Calculated properties

| Formula | Space group | System | Functional | Remark | Transverse speed of sound in a polycrystal [km/s] | Elastic Debye temperature [K] |
|---|---|---|---|---|---|---|
| SrEu4Mg | P4/mmm, #123 | - | HSE | - | 1.469 | 134.0 |
| Ga5InN6 | Pmm2, #25 | - | r²SCAN | - | 3.973 | 574.1 |
| Y2S2Se | C2/m, #12 | - | MACE-MPA-0+D3(BJ) (machine-learned potential) | - | 2.528 | 282.1 |
| Mn5Rh | Cmmm, #65 | - | r²SCAN | - | 2.954 | 402.1 |
| Cu2B2SSe3 | Pc, #7 | - | MACE-MPA-0+D3(BJ) (machine-learned potential) | - | 2.641 | 348.9 |
| V6TeSe | P3, #143 | - | MACE-MPA-0 (machine-learned potential) | - | 2.603 | 361.6 |
| Mn5Pb2Al | I4/mmm, #139 | - | HSE | doubtful: it relaxed to a cell whose proportions differ from the given one's by over 8% | 1.439 | 176.8 |
| HfSi3C4 | P-43m | Imm2 order with 50% unlike pairs | GFN1-xTB (tight binding) | - | 3.809 | 548.5 |
| GeSiO3 | P2/c, #13 | - | GGA-PBEsol | - | 2.909 | 395.2 |
| HfZr2CrC4 | P1 | P1 order | MACE-MPA-0 (machine-learned potential) | - | 4.270 | 613.0 |
| Y2AlSi | Amm2, #38 | - | GGA-PBEsol | - | 3.583 | 416.6 |
| MgSiAsP | C2, #5 | C2-ordered | SevenNet-0 (machine-learned potential) | - | 2.744 | 324.7 |
| Na2MgZrSeS3 | P1 | - | PET-OMAD-S (machine-learned potential) | - | 2.943 | 355.4 |
| NiF3 | Pm-3m, #221 | lattice parameters set to TiF3 values | GGA-PBEsol | - | 3.477 | 456.8 |
| CsTlAg2Br4 | I222, #23 | - | r²SCAN | - | 0.846 | 85.98 |
| Sn2Zn3Te2O3 | P1 | - | GGA-PBEsol | - | 1.727 | 212.3 |
| W2Co3Cu | R-3m, #166 | - | GGA-PBEsol | - | 3.165 | 461.4 |
| Zr4C2NO | Imma, #74 | - | SevenNet-l3i5 (machine-learned potential) | - | 3.910 | 556.1 |
| Cs2Ag2ZrSe4 | P1, #1 | - | PET-MAD-S 1.6+D3(BJ) (machine-learned potential) | - | 1.352 | 142.4 |
| PbCd2ZnSe4 | P1, #1 | - | PET-OMat-S (machine-learned potential) | - | 1.431 | 157.6 |
| ScTaPd6 | Amm2 | - | PET-OMat-S (machine-learned potential) | - | 2.733 | 361.4 |
| CrPt4NiP | P4/mmm, #123 | - | GGA-PBEsol | - | 2.261 | 313.2 |
| YCo | Cmcm | - | GGA-PBEsol | - | 2.200 | 274.0 |
| PbSi4C5 | Cm | - | GFN1-xTB (tight binding) | - | 4.758 | 682.2 |